Task: estimate the r2SCAN+rVV10 result for an adatom of H on free-standing monolayer MoS2 (2H) under 4% biaxial tension (remark: a shallow level, mostly set by the cell's size; depends on the cell's size; such values missed their lab check).
Answer: ε(+/0) − E_v 0.46 eV, E_c − ε(+/0) 0.42 eV and ε(+1/0) − E_vac -5.44 eV

In experiments on GaAs (F-43m), the defect level above the valence band is 0.23 eV (for Ag, acceptor, substitutional, DLTS), the defect level above the valence band is 0.238 eV (single crystal, for Ag, acceptor) and the defect level above the valence band is 0.238 eV (for Ag, acceptor, second of two levels).
Q: What does HSE06 give for silver substituting for gallium in zinc-blende gallium arsenide (remark: spin-orbit coupling matters here, and is left out; may be too deep; less sure for a partly filled d or f shell)?
A: The ε(0/-) − E_v is 0.31 eV, the E_c − ε(0/-) is 1.04 eV, the ε(-/2-) − E_v is 0.72 eV and the E_c − ε(-/2-) is 0.63 eV.

Task: estimate the r2SCAN result for a sodium interstitial defect in α-quartz silica (total magnetic moment 1 μB for q = 0 and 0 μB for q = -1, metastable configuration at q = -1) (remark: one charge is never the lowest (negative U); this method missed its lab check).
Answer: ε(0/-) − E_v 5.74 eV and E_c − ε(0/-) 0.87 eV

Task: estimate the DD-r2SCAN result for an aluminum–oxygen divacancy in α-aluminum oxide in R-3c (energetically preferred configuration in each charge state) (remark: not checked against measurements).
Answer: ε(0/-) − E_v 2.74 eV, pressure coefficient of the energy separation from the VBM up to the (0/-1) level 2 meV/GPa and pressure dependence of the (0/-1) level depth below E_C, d(E_C − E_T)/dP 48 meV/GPa